| Compound | System | Functional | Remark | Result |
|---|---|---|---|---|
| (101) surface of α-cristobalite SiO₂ with 4.9 Q³ silanols/nm² | band of the symmetric Si-O stretch of O bonded to two Si (mixed with the motion of the slab's own bonds; one mode per cell) at the reacting site after the step O-H* + SiPh(OMe)3 → O-SiPh(OMe)2* + MeOH, 1.6 nm² cell | PBEsol | another conformer than in r2SCAN+rVV10; the product may have lower forms | d_avg of the bonds involved in the stretching mode 1.622 Å |
| thermal ALD of NiAl on Al-terminated NiAl(100) from Ni(tmeda)Cl2, then Al(C2H5)3 | doses: 10 Pa for 2 s then 100 Pa for 10 s, with 5 s purges, tmeda: tetramethylethylenediamine | a mean-field microkinetic model on r2SCAN+rVV10//rev-vdW-DF2 (worse than guessing on published processes) | this model missed its lab check; growth from the precursor alone may be false; the precursor already loosens a ligand as it lands; the model has no sink for the precursor's carbon, so any that stays limits growth; the precursor may be bound too weakly, as this method favours another spin; no growth of NiAl, with solid C favoured; that may be false, as this functional puts deposition too far uphill; the co-reactant alone keeps depositing its own metal; not yet steady; a gap in growth may be false, as a full layer can jam in the model | net growth per cycle (GPC) of Al at 100 °C 0.013 atoms/nm²; net growth per cycle (GPC) of Ni at 100 °C 0.012 atoms/nm² |
| amorphous In-Zn-O with In:Zn = 1:1 | O atom (bonded to 3 In and 1 Zn; 2.40 Å from the defect) at interstitial H (charge +1; as a hydroxyl; nearest metals In at 2.6 Å, In at 2.7 Å, In at 2.7 Å, In at 2.8 Å and In at 2.9 Å) | r2SCAN | such values missed their lab check; a learned potential made the glass | C_Q (e²qQ/h) of ¹⁷O -1.97 MHz; η (EFG) 0.65 |
| bilayer of ZrSSe (S-Zr-Se from the bottom) in AbC BaC stacking | sites lettered from the bottom, anions in capitals | optB86b-vdW | not checked against measurements | Δφ (electrostatic potential in vacuum, above minus below) -105.6 mV; wavenumber of the rigid-layer shear mode 14.9 1/cm; ω_LBM (rigid layers) 35.2 1/cm |
| Mg/Sn co-substituted wurtzite GaN with cation-site fractions of 25% Mg and 25% Sn | stress-free, one quasi-random Ga24Mg12Sn12N48 cell | PBEsol | the same calculation in HSE06 missed its lab check | calculated E_g (counting any defect levels) 0.46 eV |
| 4H-SiC(11-20)/SiO₂ interface structure | Si atom (bonded to 3 C at 1.87 to 1.93 Å and 1 Si at 2.44 Å; 2.1 Å from the defect's centre; 0.7 Å into the 4H-SiC from the interface) at an O vacancy with added H (charge +1; 0.7 Å into the amorphous SiO2 from the interface) in a stack | HSE06 ΔSCF | atoms' shifts narrowly missed their lab check; one small model of the interface; the passivant doesn't stay bonded at the defect; the frozen core made Si's shifts 12% too large in test molecules | change in the same atom's Si 2p binding energy on introducing the defect 0.14 eV |
| gaseous Ta(vinyl)F4 | name: tetrafluoro(vinyl)tantalum | G0W0@ωB97X-D3(BJ)//ωB97X-D3(BJ) | not checked against measurements | binding energy of occupied level 7, counted from the highest, with levels of like energy grouped 15.8 eV; binding energy of occupied level 8, counted from the highest, with levels of like energy grouped 16.2 eV; binding energy of occupied level 9, counted from the highest, with levels of like energy grouped 16.7 eV; binding energy of occupied level 10, counted from the highest, with levels of like energy grouped 16.9 eV; binding energy of occupied level 11, counted from the highest, with levels of like energy grouped 17.1 eV; binding energy of occupied level 12, counted from the highest, with levels of like energy grouped 17.2 eV |
| reaction Al(acac)Cl2* → Al(acac)Cl* + Cl* on Al/Cu-terminated θ-CuAl2(101) | acac: acetylacetonate | RPBE//rev-vdW-DF2 | this method puts whole depositions too far uphill | reaction energy at infinite separation of the adsorbed species -0.48 eV |